Computed values

[PBEsol ΔSCF on r²SCAN+rVV10 geometries] amorphous InGaZnO4 with 6.9 OH per nm², surface Ga atom (bonded to 4 O, and to N of the adsorbate; 1.0 Å below the adsorbate-free surface's top heavy atom) beside the adsorbed product of the step O-H* + Hf(NMe2)4 → O-Hf(NMe2)3* + HNMe2, coverage 0.86 per nm² (remark: its lab check passed, but had no case like this; one small patch, and a learned potential made the glass; the surface is metastable, as it has a lower form; its calibration, in a metal, may not carry over; the product may have lower forms): BE(Ga 2p3/2) relative to E_vac of the surface prior to adsorption (single-line experimental calibration) = 1121.64 eV
[HSE06 ΔSCF on r²SCAN+rVV10 geometries] clean (10-10) surface of GaN, surface Ga atom (bonded to 3 N, and to O of the adsorbate; level with the adsorbate-free surface's top heavy atom; Ga-N 1.90 to 1.93 Å, Ga-adsorbate O 1.87 Å) beside reacted acetylacetone (enol) (split into C5H7O2 (on Ga) and H (on N)), surface coverage 1.01 nm⁻² (remark: its lab check passed, but had no case like this; its calibration, in a metal, may not carry over; other products may be lower): BE(Ga 2p3/2) relative to E_vac of the surface prior to adsorption (single-line experimental calibration) = 1122.25 eV
[HSE06 ΔSCF on r²SCAN+rVV10 geometries] pristine (010) facet of β-phase Ga2O3, surface Ga atom (bonded to 3 O, and to Cl of the adsorbate; 0.1 Å above the adsorbate-free surface's top heavy atom) beside the adsorbed product of the step MoO2Cl2 → MoO2Cl* + Cl*, surface coverage 0.73 nm⁻² (remark: its lab check passed, but had no case like this; the surface is metastable, as it has a lower form; its calibration, in a metal, may not carry over; the product may have lower forms): BE(Ga 2p3/2) relative to E_vac of the surface prior to adsorption (single-line experimental calibration) = 1123.32 eV